Formula; Case; Theory; Remark; Result
a-InGaZnO4; "Zn atom (bonded to 4 O; 3.68 Å from the defect) at an O vacancy (charge 0; the missing O was bonded to 2 Ga and 1 Zn; nearest metals Ga at 1.4 Å, Ga at 1.5 Å, Zn at 2.8 Å, In at 2.9 Å and In at 3.4 Å)"; HSE06 on r²SCAN geometries; "such values missed their lab check; a learned potential made the glass; includes a lasting rearrangement of the glass"; QCC C_Q for Zn-67 25.0 MHz
amorphous In-Ga-Zn-O (In:Ga:Zn = 1:3:6); Zn atom (bonded to 4 O at 1.89 to 2.04 Å), defect-free, quenched sample 2; r²SCAN with semicore states; "such values missed their lab check; a learned potential made the glass"; QCC C_Q for Zn-67 18.2 MHz
amorphous In-Ga-Zn-O (In:Ga:Zn = 3:1:2); "Zn atom (bonded to 4 O; 3.79 Å from the defect) at an O vacancy holding one H (charge +1; as H on metal; the missing O was bonded to 2 In, 1 Ga and 1 Zn; nearest metals Zn at 1.8 Å, In at 2.0 Å, In at 2.1 Å, Ga at 2.8 Å and Ga at 3.5 Å)"; LAK on r²SCAN geometries; "such values missed their lab check; a learned potential made the glass"; QCC C_Q for Zn-67 -18.8 MHz
amorphous In-Zn oxide (In:Zn = 1:1); Zn atom (bonded to 5 O at 2.02 to 2.10 Å), defect-free, quenched sample 1; LAK on r²SCAN geometries; "such values missed their lab check; a learned potential made the glass"; QCC C_Q for Zn-67 13.0 MHz
amorphous In-Ga-Zn-O (In:Ga:Zn = 4:2:3); "Zn atom (bonded to 4 O; 3.79 Å from the defect) at interstitial H (charge -1; as H on metal; nearest metals Zn at 1.6 Å, In at 2.1 Å, In at 2.9 Å, In at 3.0 Å and In at 3.1 Å)"; LAK on r²SCAN geometries; "such values missed their lab check; a learned potential made the glass; usually not the lowest form at this charge"; QCC C_Q for Zn-67 -19.8 MHz
a-Ga-Zn-O (cation ratio Ga:Zn = 1:2); Zn atom (bonded to 4 O at 1.91 to 2.07 Å), defect-free, quenched sample 2; LAK on r²SCAN geometries; "such values missed their lab check; a learned potential made the glass"; QCC C_Q for Zn-67 -20.6 MHz
amorphous In-Ga-Zn-O (In:Ga:Zn = 2:1:2); "Zn atom (bonded to 4 O; 3.65 Å from the defect) at an O vacancy holding one H (charge +1; as H on metal; the missing O was bonded to 2 Ga and 1 Zn; nearest metals Ga at 1.8 Å, Zn at 2.1 Å, Ga at 2.3 Å, Zn at 2.9 Å and In at 3.2 Å)"; HSE06 on r²SCAN geometries; "such values missed their lab check; a learned potential made the glass; the sign means little, as η is near 1"; QCC C_Q for Zn-67 -14.2 MHz
a-Ga-Zn-O (cation ratio Ga:Zn = 1:1); "Zn atom (bonded to 4 O; 3.76 Å from the defect) at an O vacancy holding two H (charge +2; as one H on metal and a hydroxyl; the missing O was bonded to 2 Ga and 2 Zn; nearest metals Ga at 1.8 Å, Zn at 2.6 Å, Zn at 2.9 Å, Ga at 3.0 Å and Zn at 3.1 Å)"; HSE06 on r²SCAN geometries; "such values missed their lab check; a learned potential made the glass; the sign means little, as η is near 1"; QCC C_Q for Zn-67 28.5 MHz
amorphous In-Ga-Zn-O (In:Ga:Zn = 1:1:4); "Zn atom (bonded to 4 O; 2.49 Å from the defect) at interstitial H (charge +1; as a hydroxyl; nearest metals Zn at 2.5 Å, Zn at 2.5 Å, Zn at 2.6 Å, Zn at 2.7 Å and Ga at 3.2 Å)"; r2SCAN; "such values missed their lab check; a learned potential made the glass; the sign means little, as η is near 1"; "QCC C_Q for Zn-67 -16.1 MHz; asymmetry parameter η of the electric field gradient tensor 0.95"
a-Ga-Zn-O (cation ratio Ga:Zn = 1:5); "Zn atom (bonded to 4 O; 3.81 Å from the defect) at an O vacancy holding one H (charge +1; as H on metal; the missing O was bonded to 4 Zn; nearest metals Zn at 1.7 Å, Zn at 2.1 Å, Zn at 2.8 Å, Zn at 3.2 Å and Zn at 3.6 Å)"; LAK on r²SCAN geometries; "such values missed their lab check; a learned potential made the glass; includes a lasting rearrangement of the glass; the sign means little, as η is near 1"; QCC C_Q for Zn-67 -10.5 MHz
amorphous In-Ga-Zn-O (In:Ga:Zn = 5:1:6); Zn atom (bonded to 4 O at 1.93 to 2.04 Å), defect-free, quenched sample 4; r²SCAN with semicore states; "such values missed their lab check; a learned potential made the glass"; QCC C_Q for Zn-67 -20.7 MHz
amorphous In-Ga-Zn-O (In:Ga:Zn = 2:1:3); "Zn atom (bonded to 4 O; 3.94 Å from the defect) at an O vacancy holding one H (charge -1; as H on metal; the missing O was bonded to 1 In, 2 Ga and 1 Zn; nearest metals Ga at 1.3 Å, In at 1.7 Å, Zn at 2.7 Å, Ga at 3.1 Å and Zn at 3.3 Å)"; HSE06 on r²SCAN geometries; "such values missed their lab check; a learned potential made the glass; metals trap two of the electrons, and in HSE06 such forms are almost never as stable as charge +1"; QCC C_Q for Zn-67 25.0 MHz
a-In-Zn-O (cation ratio In:Zn = 1:3); "Zn atom (neighbours O at 1.91, 1.94, 1.96 and 1.98 Å; nearest metal Zn at 2.91 Å; 2.41 Å from the defect) at interstitial H (charge +1; as a hydroxyl; nearest metals Zn at 2.4 Å, Zn at 2.4 Å, Zn at 2.5 Å, Zn at 2.9 Å and Zn at 2.9 Å)"; r2SCAN; "such values missed their lab check; a learned potential made the glass"; "QCC C_Q for Zn-67 7.5 MHz; asymmetry parameter η of the electric field gradient tensor 0.38"
amorphous In-Ga-Zn-O (In:Ga:Zn = 1:1:2); "Zn atom (bonded to 4 O; 2.91 Å from the defect) at an O vacancy (charge 0; the missing O was bonded to 1 In, 1 Ga and 2 Zn; nearest metals Zn at 1.8 Å, Ga at 2.1 Å, In at 2.5 Å, Zn at 2.6 Å and Zn at 2.9 Å)"; HSE06 on r²SCAN geometries; "such values missed their lab check; a learned potential made the glass"; QCC C_Q for Zn-67 24.4 MHz
amorphous In-Zn oxide (In:Zn = 1:5); Zn atom (bonded to 4 O at 1.95 to 2.01 Å), defect-free, quenched sample 2; HSE06 on r²SCAN geometries; "such values missed their lab check; a learned potential made the glass; the sign means little, as η is near 1"; QCC C_Q for Zn-67 -18.6 MHz
amorphous In-Zn oxide (In:Zn = 5:1); Zn atom (bonded to 5 O at 1.98 to 2.17 Å), defect-free, quenched sample 2; HSE06 on r²SCAN geometries; "such values missed their lab check; a learned potential made the glass"; QCC C_Q for Zn-67 -10.2 MHz
amorphous In-Ga-Zn oxide (In:Ga:Zn = 5:1:3); "Zn atom (bonded to 4 O; to 5 O without the defect; 3.55 Å from the defect) at interstitial H (charge -1; as H on metal; nearest metals Zn at 1.7 Å, In at 1.9 Å, In at 2.9 Å, Zn at 3.1 Å and In at 3.5 Å)"; r2SCAN; "such values missed their lab check; a learned potential made the glass; usually not the lowest form at this charge; includes a lasting rearrangement of the glass"; "QCC C_Q for Zn-67 33.8 MHz; asymmetry parameter η of the electric field gradient tensor 0.42"
amorphous In-Ga-Zn-O (In:Ga:Zn = 1:3:2); "Zn atom (bonded to 5 O; 2.36 Å from the defect) at interstitial H (charge -1; as a hydroxyl; nearest metals Zn at 2.4 Å, Zn at 2.5 Å, Zn at 2.8 Å, In at 2.9 Å and Ga at 2.9 Å)"; LAK on r²SCAN geometries; "such values missed their lab check; a learned potential made the glass; metals trap two of the electrons, and in HSE06 such forms are almost never as stable as charge +1"; QCC C_Q for Zn-67 -21.7 MHz